First-principles data

DFT-PBE run on monoclinic In5Ni2Zr4 (space group #10) finished: highest spin magnetic moment among all atomic sites = 0.000 μ_B
SCAN run on cinnabar-type mercuric selenide finished: average electron effective mass = 0.84 m_0; vs experimental value: HgSe (zinc blende, F-43m): electron mass = 0.03 m_e
PW91 run on AlB3P4 (space group P-43m) finished: average electron effective mass = 0.33 m_0
PBEsol+D3(BJ) run on orthorhombic Hg2Cd2Cl3I5 (space group #25) finished: computed minimum direct energy gap = 1.119 eV
DFT-PBEsol run on tetragonal ZnAu2GeS4 (space group #121), in the Au2ZnSnS4 lattice finished: mean nearest-neighbour distance = 2.373 angstrom, average distance from the Ge site to its 4 nearest neighbors = 2.313 angstrom
DFT-PBEsol run on monoclinic Hf2WSiO8 (space group #6), at p = 1.5 GPa finished: volume = 10.9 Å³/atom
PBE+D3(BJ) run on trigonal ZrHf2Se3Te3 (space group #156), (0001) plane strained biaxially by -1% finished: density of states within about 0.2 eV of the Fermi energy = 0.264 states/eV per atom, strain-induced change in total energy = 1.879 meV per atom, average in-plane stress (tensile positive) = -0.987 GPa
DFT-PBE run on B2 nickel monoaluminide (space group #221) (remark: without LO-TO splitting) finished: ω_max(Γ) = 290 cm⁻¹
DFT-PBE run on tetragonal Al6AgAuLa2 (space group #99), uniaxial [010] strain of +2% finished: density of states within about 0.2 eV of the Fermi energy = 0.270 states/eV per atom
PET-OMAD-S (machine-learned potential) run on trigonal GaIn2P3 (space group #156) finished: formation energy per atom = -0.24 eV/atom
PET-OMat-S+D3(BJ) (machine-learned potential) run on tetragonal LiAlBr4 (lithium aluminum bromide) (space group #115) finished: volume = 24.2 Å³/atom
DFT (LDA) run on orthorhombic TaBiSn2O6 (space group #25) finished: computed minimum direct energy gap = 1.566 eV